Calculated properties

Within r²SCAN, SrCaSc2O5 (P212121) is found to have a calculated E_g (direct) of 4.01 eV.
Within HSE, LiScO2 (Pnma) is found to have a calculated E_g (direct) of 5.89 eV.
Within r²SCAN+U, Na₉Tl₃NiCo₇W₆O₃₂ (P1, #1) is found to have a calculated E_g (direct) of 1.35 eV.
Within r²SCAN, Ca₄N₂ClF (R3̄m, #166) is found to have a calculated E_g (direct) of 2.70 eV.
When Sc2O3 (Ia-3) is measured, the band gap is 6.0 eV (approximate). Within r²SCAN+rVV10, Sc₂O₃ (scandium(III) oxide) (R3̄c, #167) is found to have a calculated E_g (direct) of 4.87 eV.
Ti(CO3)2 (P21/c) was studied in r²SCAN+rVV10, where its calculated E_g (direct) equals 2.49 eV.
keutschite (AgCu₂AsS₄) was studied in HSE, where its calculated E_g (direct) equals 1.46 eV, its calculated energy gap including spin-orbit interaction equals 1.45 eV, its mass per unit volume equals 4.60 g cm⁻³ and its formation energy ΔE_cp relative to the most competing phases equals 0 meV per atom.
Within HSE, Si₄SO₁₀ (C2, #5) is found to have a calculated E_g (direct) of 5.27 eV.
Within HSE, ordered Hg₀.₅Cd₀.₅O (C2/m, #12) is found to have a calculated E_g (direct) of 1.99 eV.
Within r²SCAN, LaTiVO6 (P-1) is found to have a calculated E_g (direct) of 3.18 eV.
Within HSE, NaScGeS₄ (C2/m, #12) is found to have a calculated E_g (direct) of 2.87 eV.
Within HSE, KGaO₂ (potassium metagallate) (I4̄2d, #122) is found to have a calculated E_g (direct) of 4.82 eV and a calculated energy gap including spin-orbit interaction of 4.82 eV.